## Ba2YTaO6 [Fm-3m]
PBE results
lowest zone-centre optic mode frequency (negative when imaginary): -86.21 cm^-1
one-third of the trace of the high-frequency dielectric tensor: 4.607
static refractive index n(0) averaged over directions: 2.146
Δn (ne − no): 0.000

## orthorhombic MgCdZn2O4 [#38], +0.75% [010] uniaxial strain
PBE results
lowest zone-centre optic mode frequency (negative when imaginary): 56.25 cm^-1

## hexagonal Ba4Ta2O9 [#176], +1.2% (0001) biaxial strain
PET-OMAD-S (machine-learned potential) results
lowest zone-centre optic mode frequency (negative when imaginary): 35.84 cm^-1

## hexagonal Na3Sb [#194]
PET-MAD-S 1.6 (machine-learned potential) results
lowest zone-centre optic mode frequency (negative when imaginary): 41.25 cm^-1

## tetragonal BaFeSnTe4 [#82]
PET-OMat-S (machine-learned potential) results
lowest zone-centre optic mode frequency (negative when imaginary): -53.04 cm^-1

## tetragonal WMoO6 [#103]
SevenNet-0 (machine-learned potential) results
lowest zone-centre optic mode frequency (negative when imaginary): -59.39 cm^-1

## trigonal CdHgTe2 [#156], -3% [11-20] uniaxial strain
r2SCAN results
lowest zone-centre optic mode frequency (negative when imaginary): 21.25 cm^-1

## wurtzite SiGe [#186], +3.6% (0001) biaxial strain
GFN1-xTB (tight binding) results
lowest zone-centre optic mode frequency (negative when imaginary): 64.59 cm^-1

## tetragonal K2TaNbO6 [#99]
PBEsol results
lowest zone-centre optic mode frequency (negative when imaginary): -63.25 cm^-1
one-third of the trace of the high-frequency dielectric tensor: 5.737
static refractive index n(0) averaged over directions: 2.395
measured: KTa0.5Nb0.5O3 (alloy): refractive index = 2.275 (film, at 488 nm)

## tetragonal SrPbSn2O6 [#123]
MACE-MPA-0 (machine-learned potential) results
lowest zone-centre optic mode frequency (negative when imaginary): -95.83 cm^-1

## trigonal PtTe2 [#164], -1.5% (10-10) biaxial strain
r2SCAN results
lowest zone-centre optic mode frequency (negative when imaginary): 105.7 cm^-1

## NaBrF6 [R-3]
SevenNet-l3i5 (machine-learned potential) results
lowest zone-centre optic mode frequency (negative when imaginary): -45.04 cm^-1

## TaSiC2 [P3m1]
PBEsol results
lowest zone-centre optic mode frequency (negative when imaginary): 140.0 cm^-1

## naquite (FeSi), -3% [111] uniaxial strain
SevenNet-0 (machine-learned potential) results
lowest zone-centre optic mode frequency (negative when imaginary): 104.3 cm^-1

## tetragonal HfTaGe2 [#123]
MACE-MPA-0 (machine-learned potential) results
lowest zone-centre optic mode frequency (negative when imaginary): 30.92 cm^-1

## RuFe2Pd [P4/mmm]
MACE-MPA-0 (machine-learned potential) results
remark: not the ground state
lowest zone-centre optic mode frequency (negative when imaginary): 112.1 cm^-1

## tetragonal In2SbAs [#115]
WC results
lowest zone-centre optic mode frequency (negative when imaginary): 33.55 cm^-1

## InN, +1.5% biaxial strain in (0001), no Poisson relaxation
PBEsol results
lowest zone-centre optic mode frequency (negative when imaginary): 86.54 cm^-1

## trigonal In3GaSe2S2 [#156], -2% (0001) biaxial strain
r²SCAN+rVV10 results
lowest zone-centre optic mode frequency (negative when imaginary): 19.66 cm^-1

## tetrataenite (FeNi), -2% [110] uniaxial strain
PBEsol results
lowest zone-centre optic mode frequency (negative when imaginary): 205.9 cm^-1

## trigonal AuCuSnBi [#156], +1% (11-20) biaxial strain
SevenNet-l3i5 (machine-learned potential) results
lowest zone-centre optic mode frequency (negative when imaginary): 49.46 cm^-1

## hexagonal BN, +1.6% [1-100] uniaxial strain
GFN1-xTB (tight binding) results
lowest zone-centre optic mode frequency (negative when imaginary): 18.93 cm^-1

## pyrite-type RuS2 [Pa-3]
PBEsol results
lowest zone-centre optic mode frequency (negative when imaginary): 178.7 cm^-1

## hexagonal WSSe [#187], at 4.5 GPa
PBE+D3(BJ) results
lowest zone-centre optic mode frequency (negative when imaginary): 26.88 cm^-1
one-third of the trace of the high-frequency dielectric tensor: 13.48
static refractive index n(0) averaged over directions: 3.672

## antiperovskite Sc3InN, -1.5% (001) biaxial strain
PBE results
lowest zone-centre optic mode frequency (negative when imaginary): 151.3 cm^-1

## orthorhombic IrNi3Si8 [#65]
GFN1-xTB (tight binding) results
lowest zone-centre optic mode frequency (negative when imaginary): -105.8 cm^-1

## rhombohedral LiSbTi2S6 [#146]
SevenNet-l3i5 (machine-learned potential) results
lowest zone-centre optic mode frequency (negative when imaginary): 59.21 cm^-1

## tetragonal K2PdCl4 [#123]
r2SCAN results
lowest zone-centre optic mode frequency (negative when imaginary): 88.79 cm^-1

## orthorhombic TiSiO4 [#65]
PBE results
lowest zone-centre optic mode frequency (negative when imaginary): 23.05 cm^-1

## orthorhombic TiNbGa2 [#47], -0.75% (001) biaxial strain
LDA results
lowest zone-centre optic mode frequency (negative when imaginary): 96.07 cm^-1

## cubic AuScZn2 [#225]
PET-MAD-S 1.6 (machine-learned potential) results
lowest zone-centre optic mode frequency (negative when imaginary): 114.2 cm^-1

## trigonal Al2AsP [#156]
PET-OMat-S (machine-learned potential) results
lowest zone-centre optic mode frequency (negative when imaginary): 86.39 cm^-1